TS2 for Si–N bond cleavage of Si(OH)F$_2$–NHSiH$_3$ by HF$_2$⁻/NH$_4$⁺ in water, a cluster model of Si₃N₄ (3 further explicit waters, etchant at 1 mol/L, its parts already together, associative path; at this point: 2 H transfers) was studied in ωB97M-V/SMD//B3LYP-D4, where its WBI of the Si–N bond to the leaving group equals 0.61, its IAO charge on the central Si atom equals 1.97 e and its IAO charge on the leaving N equals -1.09 e.
the third transition state in the aqueous cleavage of the Si-N bond of Si(NHSiH3)F2-NHSiH3 (a cluster model of silicon nitride) by HF2⁻ with NH4⁺ (3 further explicit waters, etchant at 1 mol/L, its parts already together, associative path; at this point: Si-F forms) was studied in ωB97M-V/SMD//B3LYP-D4, where its WBI of the Si–N bond to the leaving group equals 0.78, its IAO charge on the central Si atom equals 1.92 e, its IAO charge on the leaving N equals -1.17 e and its Wiberg bond index of the forming Si–F bond equals 0.09.
Within ωB97M-V/SMD//B3LYP-D4, the second transition state in the aqueous cleavage of the Si-N bond of Si(NHSiH3)F2-NHSiH3 (a cluster model of silicon nitride) by H2F3⁻ (3 further explicit waters, etchant at 1 mol/L, associative path; at this point: 2 H transfers) is found to have a WBI of the Si–N bond to the leaving group of 0.80, an IAO charge on the central Si atom of 1.92 e and an IAO charge on the leaving N of -1.18 e.
Within ωB97M-V/SMD//B3LYP-D4, the second intermediate in the aqueous cleavage of the Si-N bond of Si(NHSiH3)(NH2)2-NHSiH3 (a cluster model of silicon nitride) by two HF (3 further explicit waters, etchant at 1 mol/L, its parts already together, associative path; at this point: adduct) is found to have a WBI of the Si–N bond to the leaving group of 0.80, an IAO charge on the central Si atom of 1.78 e, an IAO charge on the leaving N of -1.17 e and a Si-F WBO (newly formed bond) of 0.46.